monoclinic As6 Ca3 Ce2 Ti1 (C2/m, No. 12) / DFT (r2SCAN) / m*_h,a 0.81 m_e / hole effective mass along b 0.82 m_e / effective mass of holes along c* 1.3 m_e
Cu2HgI3Br (Cm) / r2SCAN+rVV10 / hole mass along an axis tilted 9° from [10−1] 0.69 m_e / hole effective mass along b 1.2 m_e / m*_h (∥ [101]) 2.3 m_e
triclinic C19H13N3 (P-1, No. 2) / r2SCAN+rVV10 / hole mass along an axis tilted 2° from [1−10] 2.6 m_e / hole mass along an axis tilted 18° from [110] 35 m_e
columbite CoNb2O6 / r2SCAN+U / m*_h,a 4.3 m_e / c-axis hole effective mass 5.3 m_e / hole effective mass along b 6.5 m_e
orthorhombic Ag1 Br4 Cs2 Cu1 (Fddd, No. 70) / r2SCAN+rVV10 / m*_h,a 8.6 m_e / hole effective mass along b 31 m_e
Bi2MoO6 (P42/mnm) / DFT (r2SCAN) / hole effective mass in the ab plane 1.4 m_e / c-axis hole effective mass 0.17 m_e
tetragonal La2 O7 Th2 (P-4m2, No. 115) / DFT (r2SCAN) / hole effective mass in the ab plane 4.7 m_e / c-axis hole effective mass 3.3 m_e
monoclinic Br8 N1 Os2 (C2/m, No. 12) / r2SCAN+rVV10 / hole effective mass along b 0.49 m_e / hole effective mass at 12 degrees from the direction perpendicular to the ab plane 3.0 m_e / valence-band hole effective mass at an angle of 12° to a 13 m_e
C9H13ClN2O5 (P-1) / r2SCAN+rVV10 / valence-band hole effective mass at an angle of 12° to a 18 m_e / hole mass 14° off the c-axis 47 m_e
monoclinic In3 Sc1 Se6 Y2 (C2/m, No. 12) / r2SCAN+rVV10 / effective mass of holes along c* 0.13 m_e / m*_h,a 0.38 m_e / hole effective mass along b 0.39 m_e
orthorhombic Cu1 F6 Sr2 (Pba2, No. 32) / DFT (r2SCAN) / m*_h,a 24 m_e
rhombohedral Bi2 Se4 Sn1 (R-3m, No. 166) / r2SCAN+rVV10 / hole effective mass in the ab plane 0.41 m_e / c-axis hole effective mass 0.33 m_e
triclinic Cl6 Cr1 V2 (P-1, No. 2) / r2SCAN+U+rVV10 / hole mass along an axis tilted 26° from [1−10] 1.8 m_e
n = 3 Ruddlesden–Popper Sr4Ti3O10 / DFT (r2SCAN) / hole effective mass in the ab plane 1.9 m_e / c-axis hole effective mass 7.1 m_e
monoclinic Cs1 Hg1 S2 Tl1 (P2/c, No. 13) / r2SCAN+rVV10 / hole effective mass at 15° from the a* axis 1.4 m_e / hole effective mass along b 3.0 m_e / hole mass 15° off the c-axis 3.5 m_e
monoclinic C8H14CuN4O6 (P21, No. 4) / r2SCAN+rVV10 / valence-band hole effective mass at an angle of 15° to a 11 m_e / hole effective mass at 15 degrees from the direction perpendicular to the ab plane 38 m_e
tetragonal MnV2O4 (I41/a, No. 88) / r2SCAN+U / hole effective mass in the ab plane 11 m_e / c-axis hole effective mass 34 m_e
TbHoCF2 (P3m1) / DFT (r2SCAN) / hole effective mass in the ab plane 1.6 m_e / c-axis hole effective mass 15 m_e
Cs8HBr4Cl3 (R-3m) / r2SCAN+rVV10 / hole effective mass in the ab plane 16 m_e / c-axis hole effective mass 15 m_e
monoclinic B2 Eu1 H6 (C2/m, No. 12) / DFT (r2SCAN) / hole effective mass along b 8.8 m_e / valence-band hole effective mass at an angle of 8° to a 17 m_e / hole effective mass at 8 degrees from the direction perpendicular to the ab plane 40 m_e
trigonal F6 Ge1 In2 (P-3m1, No. 164) / DFT (r2SCAN) / hole effective mass in the ab plane 2.4 m_e / c-axis hole effective mass 9.7 m_e
CuAsS2 (R-3) / DFT (r2SCAN) / hole effective mass in the ab plane 2.6 m_e / c-axis hole effective mass 0.64 m_e
monoclinic Ag1 Ga1 Ge2 O6 (C2/c, No. 15) / DFT (r2SCAN) / hole mass along an axis tilted 12° from [101] 5.0 m_e / hole mass along an axis tilted 23° from [10−1] 8.1 m_e / hole effective mass along b 10 m_e
tetragonal Ba2 Hf1 O2 S2 (I4/mmm, No. 139) / DFT (r2SCAN) / hole effective mass in the ab plane 0.66 m_e / c-axis hole effective mass 1.3 m_e
KNa2AgCl4 (Cmcm) / r2SCAN+rVV10 / m*_h,a 1.3 m_e / c-axis hole effective mass 8.6 m_e
K3CeF7 (Cm) / DFT (r2SCAN) / m*_h,a 9.6 m_e / hole effective mass along b 9.9 m_e
trigonal Cs2 La1 Lu1 S4 (P-3m1, No. 164) / r2SCAN+rVV10 / hole effective mass in the ab plane 2.6 m_e / c-axis hole effective mass 7.0 m_e
monoclinic F6 Li1 Na2 Pd1 (P21/c, No. 14) / DFT (r2SCAN) / hole effective mass along b 5.3 m_e / m*_h,a 8.4 m_e
monoclinic Pm2 Pr1 Rb3 S6 (C2/m, No. 12) / r2SCAN+rVV10 / hole effective mass along b 0.72 m_e / m*_h,a 0.72 m_e / effective mass of holes along c* 3.9 m_e
monoclinic Ag1 O3 V1 (P21/m, No. 11) / DFT (r2SCAN) / hole effective mass along b 1.6 m_e / hole mass along an axis tilted 13° from [10−1] 3.3 m_e / hole mass along an axis tilted 12° from [101] 7.3 m_e
tetragonal Dy1 I1 O1 (P4/nmm, No. 129) / r2SCAN+rVV10 / hole effective mass in the ab plane 0.50 m_e / c-axis hole effective mass 2.6 m_e
trigonal Cd1 O8 Tc2 (P-3m1, No. 164) / r2SCAN+rVV10 / hole effective mass in the ab plane 3.7 m_e / c-axis hole effective mass 5.2 m_e